Calculations on AgSb2AlTe5 [No. 156] with LDA yield a N(E) within ~0.4 eV of E_F of 0.261 states/eV per atom.
With SCAN, we obtain for Cu3AsSe4 [No. 121] a N(E) within ~0.4 eV of E_F of 0.323 states/eV per atom.
Calculations on HfTaNbC3 [No. 107] with PBEsol yield a N(E) within ~0.4 eV of E_F of 0.312 states/eV per atom.
With r2SCAN, we obtain for Sn2PbSi5 [No. 8] a N(E) within ~0.4 eV of E_F of 0.073 states/eV per atom.